| formula | space group | case | theory | remark | result |
|---|---|---|---|---|---|
| Si | Fd-3m | ordered alloy with Bi on 1 of 16 Si sites, neutral Si15Bi cell of symmetry F-43m, in tension along [111], other stresses relaxed | RPBE | - | true tensile stress at 15% strain 13.1 GPa; true tensile stress at 16.4% strain 13.1 GPa; true tensile stress at 17.5% strain 13.1 GPa; true tensile stress at 18.8% strain 12.9 GPa; true tensile stress at 20% strain 12.1 GPa |
| gas-phase reaction SnCl3(NMe2) → SnCl2(NMe2) + Cl | - | - | ωB97M-V//PBE0-D3(BJ) | - | bond dissociation enthalpy, ΔH_298 329.1 kJ mol⁻¹; G(products) − G(reactants) at 298 K and 1 bar 283 kJ mol⁻¹; G(products) − G(reactants) at 500 K and 1 bar 251 kJ mol⁻¹; G(products) − G(reactants) at 700 K and 1 bar 220 kJ mol⁻¹ |
| gaseous CH3NH2 | - | 10 Pa in 100 Pa of N2 | unimolecular rate theory on ωB97M-V//PBE0-D3(BJ) | this method missed its lab check on main-group rates | log10 of an upper bound on the summed rates of all one-step unimolecular decomposition channels in s⁻¹ at 100 °C -33.3; log10 of an upper bound on the summed rates of all one-step unimolecular decomposition channels in s⁻¹ at 200 °C -23.1; log10 of an upper bound on the summed rates of all one-step unimolecular decomposition channels in s⁻¹ at 300 °C -16.6; log10 of an upper bound on the summed rates of all one-step unimolecular decomposition channels in s⁻¹ at 400 °C -12.0 |
| adsorbate layer of NH on Mo<sub>5</sub>Si<sub>3</sub>(110) with Si termination | - | slab area 1.01 × 10⁻¹⁴ cm² per cell | rev-vdW-DF2 | - | work function of the adsorbate-covered surface at 8.0 per nm² 2.36 eV; mean Bader charge per adsorbate at 8.0 per nm² -1.44 e; work function of the adsorbate-covered surface at 9.9 per nm² 2.19 eV; mean Bader charge per adsorbate at 9.9 per nm² -1.40 e |
| CoSi | P2<sub>1</sub>3 | freestanding [100]-oriented nanowire, 1.08 nm in diameter,, 38 atoms per unit cell, composition Co<sub>19</sub>Si<sub>19</sub> | RPBE on rescaled r²SCAN geometries | not checked against measurements | formation energy per atom relative to the parent bulk crystal at 0 K 0.495 eV atom⁻¹; (E − E<sub>bulk</sub>)/A at 0 K (A the nominal surface area) 1.96 J/m2 |
| formation of [Pb(C<sub>2</sub>H<sub>4</sub>NO<sub>2</sub>)(H<sub>2</sub>O)<sub>3</sub>]⁺ from [Pb(H<sub>2</sub>O)<sub>6</sub>]²⁺ and C<sub>2</sub>H<sub>4</sub>NO<sub>2</sub>⁻ with release of 3 H<sub>2</sub>O in aqueous solution | - | ligand, in any protonation state: glycinate | ωB97M-V/C-PCM//B3LYP-D4 with no outer waters | the same calculation in ωB97M-V/SMD missed its lab check | log10 K<sub>assoc</sub> at T = 25 °C 17.6 |
| gas-phase reaction Si(CH3)3(OCH3) + cyclo[OSiH2OSiH2OSiH2OSiH2] → Si(CH3)3(OSiH2OSiH2OSiH2OSiH2OCH3) | - | second reactant: a molecular model of a siloxane ring of four Si; surface modeled: silica | r²SCAN-D4//ωB97X-D3(BJ) | not checked against measurements | ΔH<sub>r</sub>(T = 298 K) -27.7 kJ mol⁻¹ |
| tetragonal (P42/nmc) phase of HfO<sub>2</sub> doped with In on 6.25% of cation sites, with 1.56% of the O sites vacant for charge compensation | - | σ = 0, single SQS configuration, Hf<sub>30</sub>In<sub>2</sub>O<sub>63</sub> | r²SCAN+rVV10 | the tetragonal cell is distorted, and is tetragonal only on average | Born effective charge Z* of In (average) 3.53 e; Born effective charge Z* of Hf (average) 5.20 e; Born effective charge Z* of O (average) -2.59 e |